At the r²SCAN+rVV10 level, orthorhombic TlUSeS2 [Pmmn] shows a mean Bader basin volume (Tl) of 29.6 Å³, a mean Bader basin volume (U) of 18.5 Å³, a mean Bader basin volume (Se) of 31.9 Å³ and a mean Bader basin volume (S) of 25.5 Å³.
At the r²SCAN+rVV10 level, monoclinic dimethylarsinic acid (C2H7AsO2) shows a mean Bader basin volume (C) of 12.9 Å³, a mean Bader basin volume (H) of 5.5 Å³, a mean Bader basin volume (As) of 10.3 Å³ and a mean Bader basin volume (O) of 17.7 Å³.